Relaxed structures from a DFT study of these cases:
- a regular C-C bond with added 2 H near the interface of SiO2 on the polar faces of 4H-SiC (model 4)
- a regular C-C bond near the interface of SiO2 on the polar faces of 4H-SiC (model 4)

They can include metastable forms and reference structures, such as a clean host or a free molecule. Learned potentials proposed many of the starting structures, and made any amorphous part.

A periodic cell (C92H10O62Si118, charge -1, net moment 1 μB), relaxed in r2SCAN:
282
Lattice="11.0972 0 0 -0.4268 11.089 0 -0.2095 -0.4619 25.8273" pbc="T T T"
C 8.883 4.116 0.641
C 10.211 9.21 0.551
C 1.644 0.389 0.707
C 9.736 1.118 0.716
C 6.709 1.912 0.682
C 0.76 3.325 0.707
C 7.176 9.956 0.693
C 4.179 10.662 0.738
C 3.767 2.57 0.825
C 5.919 4.71 0.805
C 2.945 5.53 0.774
C -0.045 6.275 0.758
C 8.044 7.028 0.786
C 5.07 7.733 0.824
C 2.182 8.557 0.761
Si 6.314 0.147 1.258
Si 0.349 1.604 1.344
Si 8.448 2.367 1.298
Si 10.592 4.565 1.341
Si 1.679 6.784 1.304
Si 9.768 7.516 1.308
Si 0.803 9.743 1.31
Si 8.919 10.455 1.262
Si 3.348 0.838 1.376
Si 2.478 3.813 1.356
Si 7.625 5.3 1.37
Si 4.643 6.002 1.362
Si 6.769 8.233 1.388
Si 5.443 3.052 1.515
Si 3.841 8.968 1.514
C 6.348 0.127 3.194
C 0.363 1.597 3.231
C 8.469 2.346 3.209
C 10.602 4.555 3.232
C 1.662 6.789 3.216
C 9.764 7.523 3.213
C 0.795 9.725 3.211
C 8.912 10.46 3.182
C 3.354 0.845 3.263
C 5.476 3.058 3.346
C 2.49 3.811 3.252
C 7.623 5.292 3.257
C 4.655 6.016 3.261
C 6.776 8.254 3.265
C 3.81 8.986 3.345
Si 9.75 1.102 3.843
Si -0.054 6.29 3.847
Si 1.642 0.362 3.87
Si 6.778 1.831 3.89
Si 3.759 2.572 3.915
Si 0.783 3.322 3.872
Si 8.902 4.06 3.873
Si 5.924 4.796 3.913
Si 2.932 5.54 3.867
Si 8.062 7.022 3.873
Si 5.085 7.742 3.916
Si 2.075 8.498 3.884
Si 10.184 9.238 3.851
Si 7.201 9.984 3.85
Si 4.229 10.726 3.9
C 9.752 1.102 5.738
C 2.93 5.542 5.749
C -0.059 6.284 5.735
C 10.183 9.245 5.74
C 7.199 9.985 5.744
C 1.647 0.367 5.755
C 6.777 1.836 5.775
C 3.774 2.577 5.784
C 0.786 3.319 5.753
C 8.903 4.055 5.755
C 5.924 4.799 5.782
C 8.056 7.02 5.755
C 5.074 7.757 5.782
C 2.071 8.505 5.76
C 4.223 10.727 5.777
Si 8.056 0.609 6.408
Si 5.066 1.354 6.43
Si 2.068 2.096 6.409
Si 10.178 2.824 6.397
Si 7.203 3.562 6.415
Si 4.209 4.305 6.401
Si 1.218 5.048 6.376
Si 9.332 5.782 6.385
Si 6.348 6.524 6.408
Si 3.358 7.269 6.391
Si 0.362 8.009 6.385
Si 8.475 8.751 6.384
Si 5.498 9.491 6.413
Si 2.508 10.232 6.4
Si 10.61 10.97 6.39
C -0.052 -0.111 8.281
C 8.056 0.61 8.297
C 5.066 1.353 8.323
C 2.074 2.108 8.293
C 10.175 2.823 8.292
C 7.202 3.562 8.304
C 4.211 4.302 8.277
C 1.217 5.048 8.254
C 9.325 5.781 8.27
C 6.337 6.527 8.281
C 3.357 7.272 8.267
C 0.361 8.011 8.272
C 8.472 8.752 8.272
C 5.495 9.495 8.311
C 2.511 10.237 8.287
Si 1.664 0.388 8.921
Si 9.754 1.098 8.944
Si 0.78 3.335 8.917
Si 8.906 4.06 8.938
Si 5.914 4.797 8.918
Si 2.931 5.538 8.877
Si -0.063 6.272 8.884
Si 8.04 7.018 8.892
Si 5.061 7.764 8.92
Si 2.079 8.506 8.89
Si 10.178 9.256 8.894
Si 7.207 9.983 8.944
Si 6.778 1.838 8.957
Si 3.784 2.588 8.951
Si 4.209 10.719 8.967
C 2.928 5.538 10.727
C 1.681 0.401 10.796
C 9.754 1.094 10.843
C 6.783 1.827 10.832
C 3.789 2.601 10.84
C 0.768 3.344 10.796
C 8.906 4.067 10.835
C 5.908 4.798 10.778
C -0.062 6.274 10.752
C 8.035 7.019 10.752
C 5.058 7.763 10.803
C 2.077 8.505 10.757
C 10.184 9.261 10.763
C 7.21 9.98 10.841
C 4.206 10.71 10.876
Si 1.655 6.766 11.342
Si 9.754 7.52 11.325
Si 0.372 1.609 11.425
Si 2.482 3.833 11.406
Si 7.6 5.296 11.428
Si 4.624 6.019 11.39
Si 6.776 8.252 11.431
Si 0.807 9.759 11.359
Si 6.353 0.118 11.504
Si 3.385 0.901 11.537
Si 8.48 2.343 11.499
Si 5.517 3.075 11.513
Si 10.604 4.586 11.492
Si 3.759 8.961 11.476
Si 8.916 10.45 11.515
C 9.749 7.522 13.137
C 1.663 6.757 13.176
C 0.806 9.767 13.192
C 0.38 1.603 13.283
C 5.67 3.092 13.301
C 2.386 3.908 13.252
C 7.596 5.335 13.303
C 4.604 5.995 13.259
C 6.784 8.243 13.321
C 6.355 0.1 13.41
C 8.538 2.341 13.409
C 3.744 8.873 13.42
C 3.378 0.762 13.516
C 10.595 4.626 13.496
C 8.932 10.413 13.54
H 3.208 3.263 13.594
Si 8.116 7.03 13.822
Si 1.617 0.33 13.905
Si 5.863 4.757 13.885
Si 2.891 5.552 13.852
Si -0.013 6.486 13.925
Si 5.101 7.658 13.915
Si 1.884 8.432 13.925
Si 10.335 9.092 13.939
Si 9.8 1.107 13.998
Si 6.8 1.879 13.989
Si 0.782 3.322 13.958
Si 8.841 4.127 14.01
Si 4.219 10.572 13.991
Si 7.159 9.931 14.069
C 3.786 1.773 14.555
H 3.043 2.287 15.15
H 4.645 1.564 15.175
C 0.369 8.012 15.161
O 8.451 7.002 15.442
O 1.387 0.371 15.549
O 5.681 4.909 15.525
O 2.812 5.498 15.493
O 5.374 7.505 15.545
O 10.009 1.22 15.646
O 7.012 1.895 15.638
O 0.847 3.017 15.605
O 8.606 4.36 15.649
O 4.277 10.359 15.626
O 6.857 9.829 15.719
Si 0.422 1.535 16.174
H 0.358 8.066 16.242
Si 8.461 5.757 16.483
Si 5.623 6.205 16.501
Si 5.514 10.095 16.627
Si 2.913 5.503 17.095
Si 6.745 1.797 17.214
O 7.056 6.039 17.306
O 9.79 5.752 17.404
O 6.2 0.321 17.527
O 4.319 6.262 17.478
O 5.565 2.841 17.573
O 1.463 6.097 17.552
O 0.552 1.485 17.766
O 3.215 4.093 17.845
O 4.995 9.11 17.838
O 8.015 1.935 18.238
Si -0.013 6.219 18.225
Si 4.487 3.423 18.611
O -0.333 7.777 18.573
O 10.5 10.397 19.148
Si 0.246 0.892 19.226
Si 4.604 9.623 19.333
O 3.924 -0.28 19.399
O 3.767 2.283 19.463
O 0.05 5.262 19.556
Si -0.012 8.965 19.618
O 5.389 4.315 19.653
O 10.135 1.797 19.832
Si 8.511 1.96 19.79
O 1.588 9.022 19.782
O 1.602 0.945 20.112
O 5.923 10.103 20.079
Si 3.223 0.96 20.155
O 2.267 6.485 20.25
O 4.042 8.392 20.241
O 7.92 3.379 20.363
Si 2.537 8.038 20.645
O 8.013 0.773 20.796
Si 6.438 3.89 20.825
Si 1.091 5.472 20.756
O 8.221 9.252 20.936
O 10.568 8.502 21.087
Si 7.078 10.369 21.126
O 1.81 4.163 21.395
O 5.811 2.6 21.572
O 3.677 1.057 21.725
O 8.585 6.739 21.724
Si 9.149 8.255 21.794
O 6.544 5.138 21.852
O 0.399 6.186 22.037
O 2.145 8.22 22.226
Si 4.581 2.15 22.494
O 6.584 10.088 22.647
Si 7.488 6.097 22.736
O 3.782 3.492 22.932
Si 2.447 4.366 22.891
Si 1.393 7.024 23.04
O 2.618 5.946 23.301
O 6.635 7.372 23.362
O 9.187 8.561 23.401
Si 6.255 8.938 23.744
O 5.21 1.538 23.868
O 8.23 5.166 23.882
O 4.646 9.032 23.949
O 7.654 2.543 24.046
O 2.971 -0.346 24.14
O 0.993 1.428 24.106
O 10.121 3.252 24.089
O 1.473 3.921 24.076
O -0.017 10.055 24.071
O 0.329 7.462 24.181
Si 10.372 8.678 24.515
Si 8.65 3.726 24.576
Si 1.473 0.001 24.68
Si 0.473 2.843 24.69
Si 6.268 2.271 24.855
Si 3.469 9.624 24.874
O 7.049 9.435 25.068
O 5.737 3.832 25.212
O 2.454 8.327 25.197
H 9.533 0.665 25.444
H 2.772 5.077 25.511
H -0.259 5.795 25.491
H 7.793 6.57 25.523
H 3.622 2.12 25.558
H 4.804 7.277 25.558

A periodic cell (C92H10O62Si118, charge +2), relaxed in r2SCAN:
282
Lattice="11.0972 0 0 -0.4268 11.089 0 -0.2095 -0.4619 25.8273" pbc="T T T"
C 8.884 4.118 0.647
C 10.211 9.212 0.557
C 1.643 0.391 0.71
C 9.736 1.12 0.719
C 6.712 1.916 0.69
C 0.76 3.327 0.712
C 7.175 9.961 0.688
C 4.179 10.665 0.743
C 3.767 2.573 0.83
C 5.919 4.714 0.809
C 2.944 5.533 0.779
C -0.047 6.277 0.763
C 8.043 7.03 0.792
C 5.069 7.735 0.827
C 2.18 8.56 0.763
Si 6.314 0.151 1.25
Si 0.349 1.606 1.337
Si 8.45 2.37 1.293
Si 2.476 3.816 1.349
Si 10.592 4.566 1.336
Si 1.677 6.787 1.298
Si 9.766 7.519 1.304
Si 0.801 9.746 1.304
Si 8.918 10.456 1.253
Si 3.346 0.84 1.369
Si 7.626 5.302 1.366
Si 4.642 6.005 1.356
Si 6.768 8.237 1.38
Si 5.443 3.055 1.511
Si 3.84 8.971 1.509
C 6.347 0.127 3.199
C 0.36 1.598 3.235
C 8.468 2.348 3.214
C 10.599 4.558 3.237
C 1.659 6.79 3.22
C 9.761 7.524 3.22
C 0.792 9.725 3.216
C 8.909 10.461 3.185
C 3.352 0.846 3.267
C 2.487 3.813 3.256
C 7.621 5.294 3.264
C 4.652 6.017 3.265
C 6.773 8.256 3.269
C 3.807 8.986 3.349
C 5.474 3.059 3.351
Si 9.747 1.103 3.831
Si -0.057 6.291 3.838
Si 10.181 9.239 3.841
Si 7.2 9.985 3.839
Si 1.638 0.362 3.856
Si 6.777 1.832 3.876
Si 3.755 2.573 3.901
Si 0.779 3.325 3.859
Si 8.9 4.062 3.863
Si 5.921 4.798 3.901
Si 2.928 5.543 3.854
Si 8.058 7.024 3.865
Si 5.082 7.742 3.906
Si 2.072 8.499 3.873
Si 4.227 10.726 3.885
C 9.747 1.103 5.744
C -0.064 6.285 5.742
C 10.178 9.243 5.747
C 1.64 0.366 5.758
C 6.775 1.836 5.779
C 3.769 2.579 5.788
C 0.779 3.322 5.756
C 8.899 4.057 5.763
C 5.919 4.799 5.788
C 2.923 5.545 5.753
C 8.05 7.019 5.766
C 5.07 7.754 5.79
C 2.067 8.504 5.766
C 7.197 9.983 5.752
C 4.219 10.724 5.78
Si 8.052 0.608 6.392
Si 5.064 1.353 6.401
Si 2.057 2.097 6.381
Si 10.173 2.824 6.383
Si 7.199 3.563 6.396
Si 4.202 4.311 6.378
Si 1.211 5.05 6.363
Si 9.328 5.783 6.376
Si 6.343 6.523 6.399
Si 3.352 7.269 6.381
Si 0.358 8.009 6.375
Si 8.474 8.748 6.376
Si 5.497 9.486 6.394
Si 2.502 10.23 6.378
Si 10.602 10.967 6.372
C -0.065 -0.115 8.285
C 8.049 0.606 8.308
C 5.061 1.352 8.32
C 2.057 2.109 8.285
C 10.168 2.823 8.3
C 7.195 3.562 8.311
C 4.201 4.31 8.276
C 1.209 5.051 8.26
C 9.32 5.78 8.281
C 6.329 6.521 8.301
C 3.35 7.271 8.28
C 0.357 8.012 8.282
C 8.471 8.745 8.285
C 5.497 9.484 8.311
C 2.505 10.235 8.286
Si 1.648 0.385 8.873
Si 9.749 1.099 8.929
Si 6.777 1.837 8.918
Si 3.765 2.595 8.874
Si 0.77 3.344 8.899
Si 8.905 4.062 8.923
Si 5.904 4.792 8.889
Si 2.915 5.541 8.869
Si -0.069 6.275 8.878
Si 8.037 7.013 8.889
Si 5.051 7.759 8.912
Si 2.072 8.505 8.883
Si 10.176 9.251 8.89
Si 7.207 9.973 8.928
Si 4.212 10.705 8.914
C 2.911 5.534 10.745
C 1.656 0.403 10.78
C 3.761 2.597 10.797
C 0.759 3.356 10.803
C 8.898 4.064 10.844
C 5.89 4.782 10.81
C -0.07 6.28 10.764
C 8.026 7.006 10.771
C 5.05 7.756 10.823
C 2.073 8.51 10.773
C 10.186 9.261 10.784
C 7.212 9.969 10.844
C 9.745 1.093 10.852
C 6.779 1.83 10.854
C 4.22 10.696 10.86
Si 3.371 0.867 11.322
Si 5.473 3.05 11.329
Si 9.747 7.519 11.336
Si 0.358 1.631 11.408
Si 2.457 3.841 11.415
Si 7.597 5.285 11.422
Si 4.593 6.024 11.395
Si 1.64 6.775 11.352
Si 6.772 8.241 11.434
Si 0.806 9.759 11.369
Si 6.372 0.094 11.483
Si 8.493 2.345 11.488
Si 10.591 4.601 11.491
Si 3.752 8.957 11.475
Si 8.917 10.445 11.513
C 1.645 6.794 13.197
C 9.728 7.533 13.158
C 0.861 9.849 13.223
C 0.376 1.651 13.272
C 2.34 3.933 13.297
C 7.518 5.252 13.314
C 4.56 5.99 13.273
C 6.779 8.218 13.333
C 6.41 0.059 13.403
C 3.545 0.961 13.398
C 8.509 2.348 13.422
C 5.376 2.877 13.423
C 4.342 2.033 13.548
C 10.55 4.657 13.509
C 3.74 8.921 13.459
C 8.94 10.411 13.557
H 3.035 3.288 13.829
Si 8.093 7 13.844
Si 1.628 0.44 13.904
Si 5.795 4.804 13.946
Si 2.84 5.591 13.906
Si 5.103 7.663 13.946
Si 9.818 1.089 14.021
Si 0.72 3.374 13.99
Si -0.034 6.516 13.956
Si 1.877 8.465 13.97
Si 10.345 9.12 13.959
Si 4.32 10.585 14.029
Si 6.9 1.724 14.085
Si 8.823 4.124 14.051
Si 7.191 9.879 14.1
C 0.36 8.046 15.182
O 8.432 6.947 15.447
O 1.527 0.511 15.53
O 2.806 5.506 15.53
O 10.076 1.189 15.647
O 0.809 3.074 15.62
O 5.614 4.862 15.555
O 5.384 7.462 15.552
O 4.293 10.57 15.648
O 6.979 1.89 15.681
O 8.563 4.327 15.671
O 6.809 9.833 15.724
H 3.584 2.437 16.131
Si 0.465 1.585 16.219
H 3.577 1.696 16.156
H 0.331 8.104 16.263
Si 8.449 5.725 16.528
Si 5.591 6.185 16.553
Si 5.504 10.163 16.684
Si 2.882 5.513 17.156
Si 6.767 1.84 17.304
O 7.029 5.997 17.313
O 9.782 5.723 17.411
O 4.289 6.293 17.502
O 6.244 0.355 17.592
O 5.613 2.905 17.624
O 1.422 6.091 17.553
O 0.578 1.483 17.79
O 4.931 9.142 17.806
O 3.23 4.11 17.882
O 8.082 1.98 18.233
Si -0.04 6.209 18.274
O -0.37 7.77 18.571
Si 4.495 3.437 18.675
O 10.512 10.39 19.14
Si 0.257 0.878 19.264
O 3.942 -0.298 19.441
O 3.78 2.248 19.442
Si 4.595 9.588 19.358
O 0.026 5.237 19.579
Si -0.015 8.954 19.627
O 5.377 4.334 19.709
O 1.59 8.99 19.748
Si 8.529 1.972 19.819
O 10.149 1.791 19.856
O 5.964 10.007 20.038
O 1.617 0.93 20.13
Si 3.236 0.947 20.188
O 2.236 6.456 20.233
O 4.032 8.337 20.216
O 7.921 3.387 20.369
Si 2.522 8.006 20.637
O 7.973 0.766 20.753
Si 1.075 5.445 20.783
Si 6.445 3.892 20.871
O 8.269 9.28 20.942
O -0.512 8.482 21.092
Si 7.084 10.349 21.113
O 1.808 4.143 21.41
O 5.823 2.582 21.579
O 3.684 1.062 21.747
O 8.573 6.748 21.719
Si 9.16 8.253 21.803
O 6.549 5.132 21.892
O 0.389 6.169 22.055
O 2.136 8.205 22.211
Si 4.593 2.151 22.515
O 6.57 10.08 22.625
Si 7.495 6.109 22.757
O 3.806 3.503 22.931
Si 2.461 4.361 22.903
Si 1.392 7.015 23.047
O 2.622 5.944 23.301
O 6.638 7.379 23.379
O 9.191 8.551 23.409
Si 6.252 8.944 23.743
O 5.217 1.535 23.885
O 8.245 5.185 23.9
O 7.661 2.554 24.049
O 4.644 9.036 23.952
O 2.971 -0.339 24.143
O 0.979 1.426 24.108
O 10.131 3.273 24.092
O 1.503 3.911 24.098
O -0.014 10.05 24.074
O 0.336 7.459 24.194
Si 10.377 8.673 24.517
Si 8.659 3.738 24.577
Si 1.47 0.002 24.676
Si 0.477 2.846 24.689
Si 6.279 2.277 24.859
Si 3.468 9.629 24.872
O 7.047 9.458 25.064
O 5.74 3.835 25.22
O 2.457 8.33 25.203
H 9.532 0.668 25.446
H 2.771 5.08 25.515
H -0.262 5.798 25.495
H 7.793 6.57 25.528
H 3.624 2.123 25.563
H 4.801 7.28 25.561

A periodic cell (C92H10O62Si118), relaxed in r2SCAN:
282
Lattice="11.0972 0 0 -0.4268 11.089 0 -0.2095 -0.4619 25.8273" pbc="T T T"
C 8.882 4.119 0.642
C 10.211 9.212 0.553
C 1.644 0.391 0.709
C 9.735 1.12 0.718
C 6.71 1.914 0.684
C 0.759 3.327 0.71
C 7.175 9.957 0.689
C 4.179 10.664 0.741
C 3.767 2.572 0.828
C 5.919 4.713 0.808
C 2.944 5.532 0.777
C -0.046 6.277 0.761
C 8.043 7.029 0.788
C 5.07 7.734 0.827
C 2.182 8.559 0.764
Si 6.314 0.149 1.256
Si 0.349 1.606 1.344
Si 8.448 2.37 1.296
Si 10.591 4.567 1.34
Si 1.678 6.787 1.304
Si 9.767 7.519 1.308
Si 0.802 9.745 1.309
Si 8.918 10.456 1.258
Si 3.347 0.84 1.376
Si 2.477 3.815 1.355
Si 7.625 5.302 1.37
Si 4.643 6.004 1.362
Si 6.769 8.235 1.386
Si 5.443 3.054 1.515
Si 3.841 8.97 1.514
C 6.349 0.128 3.197
C 0.362 1.598 3.234
C 8.468 2.348 3.212
C 10.601 4.557 3.235
C 1.661 6.791 3.219
C 9.762 7.525 3.217
C 0.794 9.726 3.214
C 8.911 10.461 3.183
C 3.354 0.846 3.267
C 5.476 3.059 3.35
C 2.489 3.812 3.255
C 7.622 5.294 3.261
C 4.655 6.017 3.264
C 6.775 8.255 3.268
C 3.81 8.987 3.349
Si 9.749 1.103 3.84
Si -0.055 6.292 3.845
Si 10.183 9.24 3.849
Si 7.202 9.985 3.849
Si 1.641 0.363 3.867
Si 6.778 1.832 3.888
Si 3.758 2.573 3.913
Si 0.781 3.324 3.869
Si 8.9 4.061 3.871
Si 5.923 4.798 3.912
Si 2.931 5.542 3.865
Si 8.06 7.024 3.874
Si 5.085 7.742 3.916
Si 2.074 8.5 3.882
Si 4.229 10.727 3.898
C 9.75 1.102 5.741
C -0.061 6.286 5.738
C 10.182 9.245 5.744
C 7.2 9.985 5.75
C 1.645 0.368 5.757
C 6.777 1.837 5.779
C 3.773 2.579 5.788
C 0.783 3.321 5.755
C 8.9 4.057 5.759
C 5.922 4.798 5.787
C 2.929 5.545 5.753
C 8.053 7.02 5.763
C 5.075 7.755 5.788
C 2.07 8.507 5.763
C 4.223 10.727 5.781
Si 8.054 0.61 6.407
Si 5.066 1.355 6.425
Si 2.065 2.097 6.401
Si 10.174 2.824 6.391
Si 7.2 3.563 6.413
Si 4.207 4.308 6.398
Si 1.215 5.051 6.371
Si 9.331 5.784 6.383
Si 6.346 6.521 6.413
Si 3.356 7.271 6.388
Si 0.362 8.011 6.383
Si 8.477 8.75 6.385
Si 5.5 9.488 6.409
Si 2.507 10.234 6.395
Si 10.608 10.969 6.386
C -0.054 -0.111 8.284
C 8.052 0.61 8.308
C 5.066 1.355 8.328
C 2.069 2.111 8.292
C 10.169 2.823 8.29
C 7.198 3.561 8.312
C 4.207 4.305 8.282
C 1.213 5.053 8.253
C 9.324 5.781 8.274
C 6.333 6.517 8.3
C 3.355 7.277 8.27
C 0.362 8.014 8.277
C 8.476 8.747 8.282
C 5.5 9.488 8.31
C 2.512 10.239 8.287
Si 1.662 0.39 8.91
Si 9.754 1.099 8.94
Si 3.777 2.591 8.934
Si 0.771 3.34 8.901
Si 8.906 4.062 8.931
Si 5.907 4.784 8.927
Si 2.924 5.546 8.868
Si -0.065 6.277 8.882
Si 8.04 7.013 8.896
Si 5.058 7.761 8.92
Si 2.078 8.512 8.89
Si 10.183 9.256 8.899
Si 7.21 9.977 8.94
Si 6.777 1.841 8.956
Si 4.216 10.713 8.951
C 2.919 5.55 10.723
C 1.681 0.409 10.79
C 9.757 1.094 10.847
C 3.765 2.603 10.836
C 0.75 3.353 10.78
C 8.901 4.068 10.836
C 5.895 4.767 10.819
C -0.066 6.282 10.755
C 8.032 7.008 10.765
C 5.056 7.754 10.813
C 2.078 8.518 10.765
C 10.194 9.264 10.779
C 7.219 9.971 10.841
C 6.78 1.835 10.857
C 4.223 10.705 10.86
Si 1.648 6.783 11.342
Si 9.753 7.524 11.334
Si 0.377 1.623 11.418
Si 2.448 3.856 11.38
Si 7.592 5.284 11.429
Si 4.61 6.016 11.4
Si 6.775 8.244 11.432
Si 0.817 9.776 11.378
Si 6.37 0.102 11.495
Si 3.394 0.886 11.489
Si 8.496 2.343 11.491
Si 5.467 3.036 11.501
Si 10.594 4.6 11.486
Si 3.763 8.963 11.477
Si 8.923 10.449 11.517
C 2.31 3.97 13.22
C 1.648 6.799 13.179
C 9.735 7.538 13.151
C 0.858 9.852 13.226
C 0.398 1.641 13.279
C 7.533 5.267 13.313
C 4.58 5.984 13.273
C 6.782 8.223 13.323
C 6.397 0.077 13.399
C 3.516 0.892 13.427
C 8.547 2.349 13.409
C 5.464 2.917 13.44
C 3.753 8.896 13.438
H 3.055 3.27 13.532
C 10.559 4.66 13.496
C 8.944 10.419 13.546
Si 8.095 7.004 13.828
Si 1.726 0.457 13.909
Si 5.795 4.729 13.934
Si 2.854 5.588 13.86
Si -0.024 6.516 13.938
Si 5.098 7.656 13.925
Si 1.891 8.469 13.943
Si 10.356 9.128 13.945
Si 9.838 1.103 14.003
Si 6.878 1.807 14.019
Si 0.737 3.37 13.958
Si 8.831 4.125 14.028
Si 4.25 10.605 13.977
Si 7.179 9.904 14.073
C 4.318 2.064 14.201
H 3.656 2.699 14.787
H 4.815 1.571 15.044
C 0.373 8.039 15.168
O 8.434 6.965 15.44
O 2.794 5.497 15.494
O 5.372 7.482 15.547
O 1.559 0.531 15.554
O 10.092 1.198 15.64
O 0.838 3.09 15.602
O 5.617 4.876 15.56
O 4.292 10.479 15.621
O 7.068 1.857 15.652
O 8.579 4.337 15.66
O 6.839 9.807 15.71
Si 0.486 1.595 16.187
H 0.349 8.099 16.25
Si 8.443 5.736 16.502
Si 5.591 6.196 16.526
Si 5.511 10.113 16.631
Si 2.891 5.49 17.104
Si 6.779 1.786 17.238
O 7.03 6.016 17.306
O 9.769 5.735 17.414
O 5.564 2.804 17.543
O 4.283 6.276 17.487
O 6.264 0.303 17.554
O 1.435 6.062 17.551
O 0.575 1.517 17.777
O 3.236 4.072 17.815
O 4.953 9.119 17.807
O 8.046 1.965 18.242
Si -0.034 6.205 18.242
Si 4.5 3.4 18.599
O -0.343 7.77 18.561
O 10.516 10.396 19.119
Si 0.259 0.89 19.228
Si 4.598 9.602 19.329
O 3.937 -0.287 19.41
O 3.771 2.271 19.451
O 5.417 4.293 19.621
O 0.025 5.252 19.57
Si -0.011 8.961 19.605
O 10.146 1.783 19.844
Si 8.525 1.962 19.805
O 1.59 9.009 19.758
O 1.612 0.933 20.116
O 5.94 10.046 20.053
Si 3.232 0.953 20.163
O 2.245 6.47 20.24
O 4.035 8.364 20.219
O 7.938 3.379 20.377
Si 2.528 8.023 20.633
O 7.99 0.765 20.774
Si 6.448 3.889 20.823
Si 1.073 5.462 20.767
O 8.241 9.262 20.934
O 10.575 8.497 21.073
Si 7.076 10.354 21.113
O 1.796 4.155 21.403
O 5.814 2.601 21.564
O 3.684 1.06 21.728
O 8.583 6.742 21.715
O 6.542 5.145 21.837
Si 9.157 8.254 21.79
O 0.388 6.184 22.045
O 2.14 8.215 22.212
Si 4.588 2.156 22.495
O 6.575 10.081 22.632
Si 7.486 6.101 22.729
O 3.791 3.502 22.921
Si 2.448 4.365 22.893
Si 1.392 7.023 23.039
O 2.616 5.946 23.297
O 6.633 7.374 23.358
O 9.194 8.556 23.397
Si 6.252 8.938 23.739
O 5.213 1.544 23.868
O 8.224 5.169 23.876
O 7.658 2.545 24.048
O 4.644 9.034 23.95
O 2.971 -0.341 24.142
O 0.984 1.428 24.108
O 10.126 3.268 24.09
O 1.49 3.915 24.088
O -0.016 10.055 24.073
O 0.335 7.464 24.187
Si 10.375 8.677 24.514
Si 8.652 3.733 24.574
Si 1.472 0.004 24.68
Si 0.474 2.846 24.691
Si 6.271 2.275 24.856
Si 3.468 9.628 24.875
O 7.047 9.438 25.063
O 5.738 3.834 25.215
O 2.456 8.329 25.201
H 9.533 0.668 25.445
H 2.771 5.079 25.514
H -0.259 5.798 25.494
H 7.792 6.57 25.524
H 3.622 2.122 25.562
H 4.803 7.28 25.561
